Computed values

HSE predicts that interstitial oxygen in amorphous indium gallium zinc oxide (In:Ga:Zn = 3:2:1) (at a site where it rests at charge 0 as a peroxide ion, with O bonded to Ga at 1.89 Å, Ga at 2.06 Å, and O bonded to Ga at 2.08 Å, In at 2.15 Å, In at 2.34 Å) (remark: a learned potential made the glass; not checked against measurements, and a related check on crystals missed; one site in one model) has a transition level above valence band (0/-2) of 1.63 eV.
r²SCAN predicts that an O atom (bonded to 1 In and 3 Zn; to 1 In and 2 Zn without the defect; 3.52 Å from the defect) at interstitial H (charge -1; as a hydroxyl; nearest metals Zn at 2.2 Å, Zn at 2.4 Å, Zn at 2.5 Å, Zn at 2.5 Å and Zn at 2.6 Å) in amorphous oxide of In and Zn in the atomic ratio 1:3 (remark: not checked against measurements; a learned potential made the glass; it may ionize in a larger cell; metals trap two of the electrons, and in HSE06 such forms are almost never as stable as charge +1; without the cell's charged background, about 0.2 eV higher per unit of positive charge; with the core hole its sign may differ) has an initial-state O 1s binding-energy shift (relative to its element's mean in the defect-free film) of -0.74 eV and an initial-state O 1s binding-energy shift (relative to the same atom without the defect) of -0.14 eV.
r²SCAN predicts that a P<sub>N</sub> center in wurtzite aluminum nitride (charge +4) (remark: metastable, as the same atoms form a lower defect) has a Bader charge of N (one atom 3.5 Å from the defect's centre) of -2.39 e, a Bader charge of N (one atom 3.6 Å from the defect's centre) of -2.38 e, a Bader charge of Al (one atom 4.4 Å from the defect's centre) of 2.39 e and a Bader charge of N (one atom 4.6 Å from the defect's centre) of -2.45 e.
RPBE//rev-vdW-DF2 gives the reaction Ti(HN(CH3)2)CpN* → TiCpN* + HN(CH3)2* on N/Ti-terminated TiN(100) an activation barrier from the adsorbed reactant of 1.00 eV.
DD-PBE0 on HSE06 geometries gives F on C's site next to P on C's site in 4H-SiC (P63mc) (4H polytype, charge +1, spin 1/2, on the quasi-cubic site of C and the quasi-cubic site of C, about C1 symmetry, nucleus: C with 4 Si at 1.87 to 1.89 Å, 4.98 Å from the atom with the most spin) an isotropic ¹³C hyperfine coupling a of 28.0 MHz, an axial ¹³C hyperfine coupling b (A∥ = a + 2b) of 2.38 MHz and a net spin on the atom (in its Voronoi cell) of 0.026 electrons.
HSE06 ΔSCF predicts that an O atom (bonded to 3 Zr at 2.00 to 2.21 Å; 4.8 Å from the defect's centre; 2.4 Å into the amorphous ZrO2 from the interface) at interstitial H (charge -1; 4.0 Å into the amorphous ZrO2 from the interface) in a stack of ZrO<sub>2</sub> on Al<sub>2</sub>O<sub>3</sub> (both amorphous) (remark: atoms' shifts narrowly missed their lab check; one small model of the interface; includes a wider rearrangement of the stack) has a core-level O 1s binding-energy shift (relative to the mean line inside the amorphous ZrO2 without the defect) of 0.06 eV.
HSE predicts that Ga on Si's site next to Ga on Si's site in α-quartz SiO2 (P3221) (charge -1, spin 1/2, about C1 symmetry, nucleus: O with 1 Si at 1.59 Å and 1 Ga at 1.78 Å, 2.84 Å from the atom with the most spin) has a principal ¹⁷O hyperfine value (smallest in size) of -1.30 MHz, a principal ¹⁷O hyperfine value (middle in size) of -1.36 MHz, a principal ¹⁷O hyperfine value (largest in size) of -12.7 MHz and a core-polarization part of the isotropic ¹⁷O hyperfine coupling of 2.80 MHz.
TASK on r²SCAN geometries predicts that Si-doped BAs (F-43m, 3.12% of As sites substituted, 1.1×10²¹ cm⁻³) (periodic array of neutral dopants, at the undoped r2SCAN lattice, no spin-orbit coupling) (remark: the same calculation in HSE06 missed its lab check) has a theoretical change in the band gap (undoped host with as many holes in jellium) of 0.020 eV, an optical effective mass (undoped host with as many holes in jellium) of 0.312 m_e and a unscreened plasma energy (undoped host with as many holes in jellium) of 2.25 eV.
LAK ΔSCF on r²SCAN geometries predicts that an In atom (neighbours O at 2.03, 2.09 and 2.10 Å; H at 1.72 Å; nearest metal In at 3.16 Å; 1.72 Å from the defect) at an O vacancy holding two H (charge 0; as two H on metals; the missing O was bonded to 2 In and 1 Ga; nearest metals Ga at 1.8 Å, In at 2.1 Å, In at 2.5 Å, Ga at 3.0 Å and Zn at 3.0 Å) in amorphous multicomponent oxide with In, Ga and Zn cations in a mole ratio of 2:3:1 (remark: not checked against measurements; a learned potential made the glass) has a core-level In 3d binding-energy shift (relative to its element's mean in the defect-free film) of 0.18 eV.
r²SCAN predicts that an O atom (of a hydroxyl; neighbours Ga at 1.88 Å (which has 3 O), Ga at 1.96 Å (5 O); H at 0.987 Å; 0.99 Å from the defect) at interstitial H (charge -1; as a hydroxyl; nearest metals Zn at 2.4 Å, Ga at 2.5 Å, Ga at 2.5 Å, Ga at 2.6 Å and Zn at 3.3 Å) in amorphous multicomponent oxide with In, Ga and Zn cations in a mole ratio of 2:1:3 (remark: not checked against measurements; a learned potential made the glass; metals trap two of the electrons, and in HSE06 such forms are almost never as stable as charge +1; includes a lasting rearrangement of the glass; without the cell's charged background, about 0.2 eV higher per unit of positive charge; with the core hole its sign may differ) has an initial-state O 1s binding-energy shift (relative to its element's mean in the defect-free film) of -0.05 eV and an initial-state O 1s binding-energy shift (relative to the same atom without the defect) of -0.11 eV.
r²SCAN gives the Va<sub>O</sub>-N<sub>O</sub> associate in hexagonal lanthanum oxide (P-3m1) (charge 0, at a 4-fold site of O and a 6-fold site of O, Cs symmetry, atom: the defect's N, with 4 La as neighbours) a single-atom (Einstein) wavenumber (stiffest axis, with all other atoms held) of 496 cm-1, a single-atom (Einstein) wavenumber (middle axis, with all other atoms held) of 463 cm-1 and a single-atom (Einstein) wavenumber (softest axis, with all other atoms held) of 387 cm-1.
r²SCAN with HSE06 band edges predicts that F on Se's site in MgZn3Se4 (P-43m) (an ordered alloy) (remark: the host's gap may be too narrow; this method missed its lab check) has a transition level above valence band (+1/-1) of 2.21 eV and a transition level below conduction band (+1/-1) of 0.43 eV.
LAK on r²SCAN geometries predicts that an O atom (bonded to 3 In; 3.32 Å from the defect) at an O vacancy (charge +2; the missing O was bonded to 3 In; nearest metals In at 2.3 Å, In at 2.4 Å, In at 3.3 Å, In at 3.4 Å and In at 4.0 Å) in non-crystalline In<sub>2</sub>O<sub>3</sub> (remark: such values missed their lab check; a learned potential made the glass; includes a lasting rearrangement of the glass) has a quadrupole coupling C_Q of ¹⁷O of 4.92 MHz.
r²SCAN gives an O atom (bonded to 2 Ga and 2 Zn; 2.72 Å from the defect) at an O vacancy (charge 0; the missing O was bonded to 2 Ga and 1 Zn; nearest metals Ga at 1.5 Å, Ga at 1.5 Å, Zn at 2.3 Å, Ga at 2.9 Å and Ga at 3.3 Å) in amorphous oxide of Ga and Zn in the atomic ratio 2:1 (remark: such values missed their lab check; a learned potential made the glass) a quadrupole coupling C_Q of ¹⁷O of 3.63 MHz and a field-gradient asymmetry η of 0.68.
optB86b-vdW on r²SCAN geometries predicts that Pt migration by the vacancy mechanism in NiSi (Pnma) (starting from Pt on Si's site and a vacancy of Si, whose lowest pair has Pt moved to Ni's site, axes b < a < c, rich limits set by the pure elements or spontaneous vacancies, ignoring other compounds) (remark: the same calculation in r2SCAN missed its lab check; may not be converged with the cell's size; diffusion in real samples may be far faster) has an activation energy of diffusion with equilibrium vacancies (Ni-rich) of 1.84 eV and an activation energy of diffusion with equilibrium vacancies (Si-rich) of 2.82 eV.
r²SCAN+rVV10 predicts that the etch step (*Ge)Ge(OH)3 + HF(g) → *GeH + GeF(OH)3(g) (HF breaking the last Ge-Ge back bond; once the site has reacted with 2 H2O) on H-terminated Ge(111) (one H per surface Ge atom) (1.25 nm² cell) has a zero-point correction to the activation barrier (from the adsorbed state) of -0.14 eV, a zero-point correction to the transition-state energy (relative to the separated reactants) of -0.05 eV and a zero-point correction to the adsorption energy before reaction of 0.1 eV.
rev-vdW-DF2//r²SCAN+rVV10 gives the reaction H2O(g) → O(surface) + H2(g) on O-covered InP(110) at a coverage of 24.5 O atoms/nm², starting from the clean surface (1.47 nm² cell) (remark: r2SCAN+rVV10 missed its lab check on metals; a rebuilt layer, which a real surface needn't reach) a mean reaction energy (from zero up to this coverage) of -0.47 eV.
optB86b-vdW on r²SCAN geometries gives dissolved Ir in MoSi2 (I4/mmm) (rich limits set by the pure elements or spontaneous vacancies, ignoring other compounds) (remark: the same calculation in r2SCAN missed its lab check; may not be converged with the cell's size; this route is in doubt) an equilibrium activation energy of diffusion by Mo vacancies, from its most stable site (Mo-rich) of 9.13 eV, an equilibrium activation energy of diffusion by Si vacancies, from its most stable site (Mo-rich) of 2.64 eV, an equilibrium activation energy of diffusion by Mo vacancies, from its most stable site (Si-rich) of 7.75 eV and an equilibrium activation energy of diffusion by Si vacancies, from its most stable site (Si-rich) of 5.40 eV.
binary-encounter-Bethe (BEB) theory on Hartree-Fock orbitals with an ωB97M-V threshold predicts that gaseous FeCpCl(CO)2 (name: dicarbonylchloro(cyclopentadienyl)iron) (remark: not checked against measurements) has an electron-impact ionization rate coefficient (Maxwellian electrons, kT = 2 eV) of 6e-16 m³/s, an electron-impact ionization rate coefficient (Maxwellian electrons, kT = 3 eV) of 4.3e-15 m³/s, an electron-impact ionization rate coefficient (Maxwellian electrons, kT = 5 eV) of 2.6e-14 m³/s and an electron-impact ionization rate coefficient (Maxwellian electrons, kT = 10 eV) of 1.3e-13 m³/s.
PBEsol on r²SCAN geometries gives one impact of a neutral 25 eV Ar atom on initially bare monoclinic HfO2(-111), after adding 10.7 HF per nm² (incident along the normal, aimed at a point 0.1 Å from the highest Hf atom, on a line that passes 1.08 Å from F 1.5 Å above the top and 1.79 Å from F 0.9 Å above the top, slab at 0 K) (remark: not checked against measurements; a longer run might end differently; one trajectory, not a mean) a lasting energy change (of the relaxed slab and whatever left it, at rest, over the untouched slab and the free projectile) of 2.62 eV.
harmonic transition-state theory on r²SCAN+rVV10//rev-vdW-DF2 predicts that the reaction AlI3* → AlI2* + I* on Al-terminated γ-TiAl(110) precovered with 3.7 CH3CH(CH3)O per nm² (1.37 nm² cell) (remark: the same calculation in rev-vdW-DF2 missed its lab check on clean surfaces' barriers; the surface itself rearranges; the layer rearranges into a higher form than its reference, and a lower one may exist; it may split as it lands; the saddle has no imaginary mode on a rigid slab; the search may have missed a lower arrangement of the layer; the barrier may be too low, as DFT didn't follow the whole path; an earlier saddle may be higher; the slab's lower magnetic state isn't used; may be too fast, as any rise to the separated fragments isn't counted) has a log10 of the forward rate constant in s⁻¹ (200 °C) of 9.6, a log10 of the forward rate constant in s⁻¹ (300 °C) of 10.1 and a log10 of the forward rate constant in s⁻¹ (400 °C) of 10.4.
HSE06 on r²SCAN geometries predicts that an O atom (bonded to 2 In and 2 Zn; 2.74 Å from the defect) at an O vacancy with one H 2.9 Å away (charge -1; as H on metal; the missing O was bonded to 2 In, 1 Ga and 1 Zn; the metals nearest to the vacant site are Ga at 1.6 Å, In at 1.9 Å, Zn at 2.3 Å, In at 2.3 Å and Zn at 3.0 Å) in amorphous multicomponent oxide with In, Ga and Zn cations in a mole ratio of 2:1:1 (remark: such values missed their lab check; a learned potential made the glass; it may ionize in a larger cell; metals trap two of the electrons, and in HSE06 such forms are almost never as stable as charge +1) has a quadrupole coupling C_Q of ¹⁷O of -1.41 MHz.
LDA on r²SCAN+rVV10 geometries gives a substrate-free HfO<sub>2</sub> film 6 cation layers thick, cut parallel to the (001) plane of the antipolar Pbca crystal (indexed on a 10.0 × 5.2 × 5.0 Å cell, bare, doped with 2 La for Hf and 1 O vacancy per 52 Å² cell, dopants in the middle layers) (remark: not checked against measurements) a solution energy (taking up hexagonal La2O3 and giving off monoclinic HfO2) of 0.509 eV per La and a magnitude of the change on doping in the vacuum-level step of 0.08 eV.
GGA-PBEsol predicts that H diffusion along the coincidence interface of Mo(110) with N-terminated wurtzite AlN(000-1) (matched at 6:5 surface cells, rotated by 19.5°, AlN strained by 1.4% and -0.6%) (remark: the same calculation in r2SCAN missed its lab check; an idealized interface) has a segregation energy from its most stable site in bulk Mo (negative if bound) of -0.54 eV.
HSE predicts that Si on Hf's site near the interface of amorphous HfO2 on amorphous InGaZnO4 (2.6 Å into the amorphous HfO2 from interface 1) (remark: one site in one model; shallow levels aren't counted; includes a wider rearrangement of the stack) has a stable charge with the Fermi level at the VBM of amorphous InGaZnO4 of 2 e and a stable charge with the Fermi level at the CBM of amorphous InGaZnO4 of 0.00 e.
TASK on r²SCAN geometries gives SiGe (F-43m) with Mn on 3.12% of the Ge sites (7.3×10²⁰ cm⁻³) (ordered alloy, periodic array of neutral dopants, at the undoped r2SCAN lattice, no spin-orbit coupling) (remark: not checked against measurements; its carriers are neither clearly free nor bound) an energy of the conduction valley at L relative to the band edge (undoped host) of 0.541 eV and a change on doping in the energy of the conduction valley at L relative to the band edge of 0.054 eV.
harmonic transition-state theory on RPBE//rev-vdW-DF2 predicts that the reaction Al(CH3CH(CH2)CH3)3* → Al(CH3CH(CH2)CH3)2* + CH3CH(CH2)CH3* on Al-terminated RuAl(100) precovered with 1.2 dmbd per nm² (1.61 nm² cell, dmbd: 2,3-dimethylbutadiene) (remark: may be too fast, as any rise to the separated fragments isn't counted; the reactant is unbound in this method, so this means little) has a log10 of the forward rate constant in s⁻¹ (200 °C) of -8.3, a log10 of the forward rate constant in s⁻¹ (300 °C) of -4.9 and a log10 of the forward rate constant in s⁻¹ (400 °C) of -2.6.
binary-encounter-Bethe (BEB) theory on G0W0 levels//ωB97X-D3(BJ) gives gaseous Mo(CO)2 (name: dicarbonylmolybdenum) (remark: not checked against measurements; a ground state's spin is unsure) an electron-impact ionization rate coefficient (Maxwellian electrons, kT = 2 eV) of 1.3e-15 m³/s, an electron-impact ionization rate coefficient (Maxwellian electrons, kT = 3 eV) of 6.5e-15 m³/s, an electron-impact ionization rate coefficient (Maxwellian electrons, kT = 5 eV) of 2.9e-14 m³/s and an electron-impact ionization rate coefficient (Maxwellian electrons, kT = 10 eV) of 1.1e-13 m³/s.
optB86b-vdW on r²SCAN geometries predicts that a Ti<sub>Hf</sub> center in hafnium carbide (HfC) (Fm-3m) (remark: not checked against measurements) has a solution energy (against bulk Ti and bulk Hf) of 0.56 eV.
vdW-DF2 gives XeF<sub>2</sub> on clean Ta(110) (coverage 0.81 per nm², reacted: split into Xe (unbound) and 2 × F (on Ta), 2 Xe-F bonds opened) (remark: the same calculation in r2SCAN+rVV10 missed its lab check) a reactive adsorption energy from the gas (negative if exothermic) of -8.00 eV.
PBE0-D3(BJ) on r²SCAN+rVV10 geometries gives the reaction Ti-O + HF → Ti-F + H-O of one molecule with one Ti-O bond in glassy SrTiO<sub>3</sub> (at one 1.78 Å bond picked as typical, with the attacked Ti bonded to 4 O, and the leaving O to 1 Ti and 3 Sr at angles of 99°, 108° and 133° to the bond) (remark: a learned potential made the glass; the molecule splits at another bond first; the attacked bond doesn't fully break) a theoretical gap of the cell at Γ (in the product) of 5.36 eV.
RPBE//rev-vdW-DF2 gives the reaction SiCl4* → SiCl3* + Cl* on Si-terminated C54-TiSi2(111) precovered with 1.7 C6H6 per nm² (1.82 nm² cell) (remark: the clean surface's cell may differ in width) an energy of the transition state less that on the clean surface, both relative to the gas of -0.09 eV.